Relaxed structures from a DFT study of interstitial H near the interface of Al2O3 on In0.5Ga0.5As(110)

They can include metastable forms and reference structures, such as a clean host or a free molecule. Learned potentials proposed many of the starting structures, and made any amorphous part.

A periodic cell (Al120As108Ga60H9In48O180, charge +1), relaxed in HSE06:
525
Lattice="11.849 12.4576 0 -11.849 12.4576 0 0.4713 -0.3127 30.4117" pbc="T T T"
As 1.655 4.135 0.142
As 1.653 16.594 0.142
As 1.643 8.238 0.181
As -4.489 8.263 0.18
As 7.366 8.26 0.183
As 1.627 20.699 0.189
As 1.642 12.449 0.306
As -10.217 12.451 0.311
As 7.811 16.597 0.428
Ga 3.107 6.194 0.479
As -4.011 16.592 0.471
Ga 3.099 18.659 0.485
Ga -2.953 6.453 0.663
Ga -2.898 10.017 0.731
Ga 8.947 10.027 0.731
Ga -2.76 14.351 0.676
Ga 9.071 14.367 0.655
Ga -2.939 18.921 0.679
Ga -9.12 10.308 0.831
Ga 2.738 10.306 0.831
As -4.096 12.276 0.828
As 7.75 12.28 0.829
Ga -9.088 14.563 0.883
Ga 2.769 14.565 0.874
H -3.277 12.282 2.106
H 8.573 12.295 2.104
In 0.233 4.139 2.356
In 0.285 8.222 2.433
In 0.238 16.595 2.359
In 0.284 20.686 2.445
In -5.784 8.218 2.469
In 6.068 8.219 2.473
In -11.679 12.369 2.496
In 0.184 12.362 2.495
In -5.731 16.626 2.524
In 6.12 16.631 2.501
As -1.35 2.042 2.627
As -1.401 6.205 2.553
As 4.449 6.173 2.573
As -1.383 10.247 2.638
As -7.434 10.265 2.609
As 4.419 10.265 2.612
As -1.336 14.493 2.643
As -7.38 14.576 2.63
As 4.471 14.581 2.627
As 4.444 18.632 2.576
As -1.394 18.662 2.567
As -1.391 22.706 2.642
In -5.996 12.401 2.702
In 5.853 12.404 2.701
As 1.699 4.122 4.574
Ga -2.804 6.191 4.632
As -4.21 8.246 4.583
As 1.744 8.222 4.615
As 7.639 8.246 4.588
As -10.119 12.401 4.62
As 1.737 12.4 4.622
Ga 9.01 14.482 4.647
As -4.177 16.567 4.629
As 1.701 16.58 4.577
As 7.669 16.571 4.614
Ga -2.805 18.648 4.642
As 1.744 20.682 4.622
Ga 3.133 6.156 4.655
Ga -8.772 10.31 4.696
Ga -2.842 10.315 4.657
Ga 3.079 10.307 4.698
Ga 9.002 10.319 4.66
As -4.238 12.403 4.668
As 7.609 12.407 4.668
Ga -8.779 14.512 4.7
Ga -2.837 14.477 4.656
Ga 3.073 14.513 4.697
Ga 3.134 18.615 4.658
As -1.47 2.022 6.712
In 0.122 4.101 6.669
As -1.468 6.177 6.715
As 4.47 6.166 6.726
In -5.784 8.241 6.688
In 0.122 8.25 6.672
In 6.065 8.239 6.693
As -7.372 10.325 6.723
As -1.465 10.336 6.705
As 4.479 10.325 6.725
In -11.718 12.411 6.695
In 0.133 12.41 6.694
As -1.469 14.478 6.721
In -5.779 16.557 6.719
In 0.121 16.558 6.671
In 6.071 16.559 6.706
As -1.469 18.634 6.723
As 4.471 18.625 6.725
In 0.119 20.709 6.675
As -1.469 22.795 6.708
In -5.795 12.415 6.777
In 6.053 12.417 6.776
As -7.394 14.491 6.756
As 4.456 14.494 6.753
As 1.697 4.102 8.774
Ga -2.829 6.175 8.799
Ga 3.072 6.174 8.77
As -4.191 8.251 8.771
As 1.707 8.255 8.758
As 7.657 8.251 8.776
Ga -8.767 10.325 8.766
Ga -2.832 10.334 8.774
Ga 3.083 10.325 8.767
Ga 9.014 10.335 8.777
As -10.135 12.406 8.781
As -4.198 12.413 8.839
As 1.716 12.407 8.78
As 7.651 12.414 8.838
Ga -8.778 14.491 8.824
Ga -2.827 14.482 8.807
Ga 3.071 14.493 8.821
Ga 9.023 14.484 8.798
As -4.198 16.552 8.809
As 1.695 16.561 8.774
As 7.653 16.554 8.795
Ga -2.831 18.631 8.806
Ga 3.07 18.633 8.766
As 1.704 20.713 8.759
As 4.461 6.171 10.814
In -5.795 8.241 10.843
In 6.053 8.239 10.848
As -7.368 10.33 10.796
As -1.481 10.337 10.837
As 4.484 10.33 10.796
As 4.46 18.63 10.806
As -1.485 22.794 10.841
In 0.127 -0.048 10.867
As -1.472 2.03 10.878
In 0.132 4.095 10.882
As -1.461 6.176 10.879
In 0.128 8.264 10.854
In -5.811 12.428 10.911
In 0.129 12.411 10.867
In 6.037 12.43 10.91
As -7.412 14.488 10.905
As -1.474 14.487 10.887
As 4.438 14.491 10.901
In -5.802 16.551 10.887
In 0.13 16.551 10.884
In 6.048 16.554 10.871
As -1.465 18.631 10.887
In 0.123 20.721 10.854
Ga -2.933 10.354 12.845
Ga 8.911 10.354 12.849
As 1.763 4.098 12.946
Ga -2.851 6.177 12.943
Ga 3.108 6.179 12.87
As -4.24 8.234 12.948
As 1.755 8.265 12.904
Ga -8.692 10.328 12.864
Ga 3.161 10.328 12.865
As -10.103 12.375 12.936
As 1.75 12.376 12.932
Ga 8.98 14.493 12.94
As 1.761 16.556 12.946
Ga 3.107 18.638 12.859
As 1.751 20.723 12.901
As 7.606 8.231 12.956
As -4.264 12.447 13.015
As 7.585 12.45 13.014
Ga -8.742 14.46 13.014
Ga -2.87 14.489 12.953
Ga 3.109 14.463 13.009
As -4.248 16.569 13.003
As 7.606 16.574 12.981
Ga -2.856 18.63 12.952
As -1.39 2.062 14.938
In 0.106 8.333 14.941
As -1.576 10.296 14.856
As -7.269 10.4 14.879
As 4.585 10.401 14.88
In 11.842 12.348 14.877
In 0.001 12.352 14.874
In 0.098 20.786 14.935
As -1.584 22.749 14.861
In 0.191 4.115 15.026
As -1.413 6.185 14.984
As 4.373 6.17 14.99
In -5.849 8.222 15.033
In 5.998 8.219 15.043
As -1.391 14.518 14.953
In 0.193 16.568 15.031
As -1.418 18.636 14.993
As 4.375 18.632 14.969
As 4.454 14.46 15.146
In -5.864 16.548 15.1
In 5.983 16.552 15.068
As -7.401 14.459 15.155
In -5.615 12.458 15.31
In 6.239 12.46 15.311
Ga 2.614 6.458 16.714
Ga -8.828 10.305 16.739
Ga 3.032 10.314 16.744
Ga 2.611 18.912 16.688
Ga -2.918 10.282 16.922
Ga 8.931 10.274 16.934
As -10.24 12.362 16.923
As 1.621 12.372 16.919
As 7.877 16.342 16.934
Ga -2.844 6.057 16.984
Ga -9.055 14.481 17.02
Ga 2.807 14.494 17.016
As -3.96 16.327 16.969
Ga -2.845 18.509 16.996
As 1.376 20.941 17.145
As -4.281 8.092 17.163
As 7.564 8.085 17.179
As 1.384 8.493 17.153
Ga -2.308 14.283 17.243
Ga 9.499 14.309 17.206
As 1.474 4.251 17.328
As 1.486 16.716 17.322
As -4.032 12.461 17.44
As 7.82 12.461 17.445
H -7.878 10.422 18.01
H 3.99 10.434 18.012
H 7.113 16.448 18.234
O -1.521 9.98 18.291
H -4.711 16.443 18.285
O 3.586 19.085 18.328
O -1.528 22.407 18.305
O -1.127 2.767 18.443
O 3.585 6.631 18.368
O -1.075 15.25 18.434
O -1.906 5.519 18.836
O -8.464 13.895 18.905
O 3.4 13.907 18.899
O -1.899 17.983 18.864
Al -0.572 4.376 19.023
O -1.39 12.916 19.064
O 10.463 12.88 19.09
O -6.914 16.528 19.149
O 4.982 16.51 19.143
Al -0.542 16.859 19.055
Al -0.868 11.33 19.21
Al 10.986 11.299 19.218
Al -9.758 12.578 19.288
Al 2.101 12.599 19.282
Al 3.736 5.275 19.443
Al 3.792 17.73 19.399
Al 3.845 7.843 19.606
Al -4.812 8.43 19.61
Al 7.023 8.427 19.624
O -6.689 9.012 19.579
O 5.155 9.007 19.597
Al 3.859 20.292 19.573
Al -2.118 9.096 19.722
O -3.809 9.86 19.684
O 8.032 9.85 19.704
O 0.788 11.178 19.734
Al -2.126 21.534 19.744
O 0.796 23.602 19.734
Al -0.698 1.778 19.946
O -3.088 7.65 19.869
Al -0.682 14.257 19.939
O -3.114 20.097 19.913
Al -7.851 15.125 19.996
Al 4.022 15.132 19.995
O -5.589 11.554 20.07
O 6.264 11.556 20.069
O 2.738 4.051 20.249
Al -2.855 6.016 20.242
O 2.781 16.532 20.235
O 1.097 1.34 20.274
Al -6.998 10.598 20.322
Al 4.848 10.61 20.32
O -8.651 11.269 20.262
O 3.196 11.282 20.255
O 1.107 13.817 20.268
Al -2.861 18.462 20.263
O 0.728 5.742 20.415
O 2.29 8.38 20.359
O -5.925 14.74 20.38
O 5.937 14.749 20.423
Al -5.631 16.452 20.363
Al 6.236 16.465 20.403
O 0.722 18.156 20.436
O 2.299 20.81 20.353
O -4.506 5.375 20.534
Al 1.881 10.117 20.539
O 4.521 18.946 20.519
Al 1.893 22.548 20.544
O 4.454 6.492 20.603
O -4.528 17.823 20.565
O -0.871 3.606 20.713
O -0.574 8.542 20.672
Al -5.537 13.123 20.748
O -0.911 16.042 20.715
O -0.577 20.962 20.689
O -1.792 10.729 20.767
O 10.061 10.698 20.777
Al -3.757 11.186 20.757
Al 8.1 11.186 20.768
Al 6.315 13.122 20.759
Al 0.785 7.413 20.903
Al 0.795 19.841 20.908
O -3.808 12.971 21.106
O 8.041 12.964 21.122
O -5.155 7.937 21.387
O 6.649 7.919 21.415
Al 1.587 4.6 21.469
Al 1.671 17.068 21.496
Al 5.92 6.286 21.6
Al 5.933 18.77 21.603
O -1.162 13.642 21.695
O 10.666 13.664 21.701
O -8.307 14.591 21.692
O 3.545 14.597 21.68
Al 1.846 1.775 21.796
Al 1.853 14.242 21.794
O -2.021 5.917 21.859
O -6.444 16.914 21.9
O 5.445 16.952 21.923
O -2.029 18.36 21.883
Al -0.678 9.942 21.971
Al -0.668 22.382 21.979
O -6.873 10.182 22.102
O 4.969 10.184 22.1
O -6.591 12.876 22.088
O 5.24 12.865 22.078
Al -1.628 4.184 22.222
O 1.182 9.961 22.155
Al -2.815 13.831 22.213
Al 9.007 13.857 22.234
Al -1.599 16.635 22.23
O 1.189 22.399 22.159
O -4.099 10.478 22.392
O 7.753 10.469 22.401
O 1.129 3.187 22.528
Al -5.398 9.245 22.54
Al 6.442 9.261 22.54
O 1.131 15.655 22.525
O -3.086 15.571 22.605
O 8.747 15.592 22.599
O 2.571 5.437 22.687
O 0.557 7.098 22.718
O 2.626 17.885 22.729
O 0.575 19.524 22.722
Al -1.234 7.146 22.993
O -10.439 12.948 22.965
O 1.42 12.959 22.968
Al -7.034 14.414 23.005
Al 4.821 14.423 22.994
Al -1.209 19.596 22.998
Al -0.368 12.87 23.065
Al 11.461 12.87 23.059
O -1.438 8.875 23.18
Al -7.086 11.598 23.231
Al 4.754 11.603 23.234
O 5.193 19.043 23.172
O -1.422 21.32 23.197
Al 4.208 4.973 23.273
O 5.356 6.402 23.314
O -0.816 11.237 23.296
O 11.037 11.229 23.29
Al 4.324 17.478 23.34
O -0.717 4.376 23.711
Al 1.975 9.65 23.705
O -2.929 12.904 23.718
O 8.944 12.883 23.712
O -0.724 16.819 23.735
Al 1.968 22.118 23.723
O 2.923 8.162 23.773
O 2.89 20.634 23.834
Al 1.929 6.628 23.902
Al -3.896 11.376 23.941
O -5.415 14.44 23.912
O 6.452 14.414 23.886
Al 1.969 19.069 23.921
Al 7.957 11.38 23.952
O 4.278 15.865 24.049
O -8.64 10.897 24.138
O 3.204 10.888 24.131
Al -4.188 15.657 24.076
Al 7.598 15.75 24.106
O -7.559 15.876 24.068
H -5.261 17.867 24.095
O -5.714 8.727 24.174
O 6.113 8.685 24.159
O -5.592 11.682 24.189
O 6.255 11.671 24.185
O -7.757 13.186 24.171
O 4.093 13.181 24.159
Al 0.46 2.981 24.3
Al 0.474 15.435 24.31
O -0.668 1.543 24.376
Al 4.528 7.595 24.401
O -0.675 14.003 24.377
Al 4.526 20.1 24.4
Al -9.507 13.01 24.487
Al 2.352 13.013 24.491
O -1.735 6.698 24.611
Al -1.127 10.027 24.589
O -4.739 17.246 24.648
O -1.723 19.149 24.619
Al -1.128 22.492 24.595
O 6.932 17.2 24.654
O 3.533 6.018 24.865
O 0.706 9.657 24.9
O -2.979 10.281 24.95
O 3.596 18.48 24.911
O 0.699 22.145 24.914
O 2.064 2.23 24.95
O 8.862 10.26 24.952
O 2.066 14.685 24.964
Al -2.342 13.719 25.241
Al 9.504 13.728 25.226
Al -0.625 5.327 25.254
Al -5.88 13.072 25.316
Al 6.005 13.118 25.262
O 8.82 15.364 25.345
Al -0.604 17.779 25.268
O 0.89 6.398 25.385
O -3.049 15.369 25.375
O 0.905 18.848 25.393
Al -8.165 15.228 25.592
Al 3.698 15.239 25.581
O 0.237 3.835 25.852
Al -5.295 8.5 25.891
Al 6.545 8.505 25.883
O 7.72 12.909 25.948
O 0.249 16.286 25.867
Al -8.519 11.037 25.98
Al 3.323 11.022 25.971
O 2.051 12.245 26.04
O -9.791 12.26 26.047
O -4.136 12.925 25.973
O -4.326 7.005 26.065
Al -2.578 7.024 26.146
O 4.828 8.113 26.117
O -7.027 8.175 26.116
O -4.306 19.453 26.067
Al -2.538 19.5 26.154
O 4.935 11.439 26.294
O -6.905 11.494 26.3
O 5.017 14.245 26.333
Al 6.851 17.759 26.282
O -1.067 10.31 26.355
O -6.839 14.257 26.353
Al -4.929 17.792 26.407
O -1.077 22.769 26.365
Al 3.735 5.595 26.593
Al 3.782 18.066 26.641
O 2.97 3.976 26.734
O -1.659 5.639 26.749
O 2.997 16.44 26.738
O 2.528 9.691 26.805
Al 0.658 9.936 26.758
Al -2.857 10.093 26.771
Al 8.988 10.095 26.777
O -1.661 18.088 26.759
O 2.527 22.173 26.818
Al 0.656 22.407 26.766
O 5.347 5.359 26.908
O -4.709 9.817 26.905
O 7.138 9.8 26.904
O -1.752 13.885 26.883
O 10.077 13.859 26.877
Al 1.167 6.811 27.136
Al 8.976 15.496 27.149
O 5.373 17.894 27.068
Al 1.186 19.276 27.139
Al -2.842 15.473 27.187
Al 1.301 3.661 27.261
O -2.396 8.366 27.266
Al 1.332 16.119 27.266
O -2.394 20.825 27.284
O 2.892 6.945 27.409
O 2.902 19.422 27.426
Al 3.736 8.547 27.502
O -4.105 16.735 27.521
O 7.725 16.752 27.478
Al 3.739 21.022 27.505
O 0.3 8.273 27.576
O 0.302 20.733 27.573
Al -6.083 10.728 27.68
Al 5.76 10.72 27.678
Al -3.926 12.777 27.734
Al 7.926 12.789 27.714
O 0.936 1.965 27.818
Al -10.093 12.769 27.838
Al 1.768 12.757 27.833
O 0.959 14.419 27.821
O 0.73 5.267 27.942
O 0.745 17.729 27.942
O 0.505 11.439 27.953
O -2.76 11.458 27.965
O 9.074 11.455 27.97
O 0.496 23.907 27.955
Al 4.968 13.65 28.078
Al -6.889 13.658 28.097
Al -0.772 1.843 28.237
O -8.453 12.996 28.244
O 3.409 12.972 28.232
O -1.449 3.496 28.299
Al -1.006 5.201 28.339
O -5.563 12.323 28.3
O 6.29 12.317 28.283
Al -0.742 14.3 28.254
O -3.787 14.419 28.297
O 8.035 14.436 28.263
O -1.431 15.954 28.323
Al -0.984 17.66 28.351
O 4.756 9.549 28.451
O -7.107 9.584 28.457
Al -1.189 8.245 28.611
Al -1.174 20.709 28.624
Al -1.115 11.465 28.785
Al 10.721 11.474 28.783
Al -4.867 15.719 28.925
Al 6.949 15.764 28.851
O -6.403 15.006 29.042
O 5.431 15.011 29.017
O -1.346 6.599 29.334
O -1.334 19.058 29.34
O -1.267 9.8 29.48
O -1.139 13.147 29.498
O 10.693 13.156 29.494
O -1.265 22.266 29.485
H 4.647 5.886 29.727
H 4.64 18.355 29.741
